Calculated properties

- Cs2Rb2IrCuC4 in P3m1, No. 156: GGA-PBE (remark: doubtful: it includes the strain energy of another functional's geometry) ΔE_f 0.1 eV atom⁻¹